Calculated properties

According to the Wannier-Mott model (on r2SCAN's masses and permittivity), SbSeBr (antimony selenobromide) [P3m1, No. 156] has a Wannier-Mott exciton radius of 14.8 Å and a Wannier–Mott exciton Rydberg energy Ry* of 0.054 eV.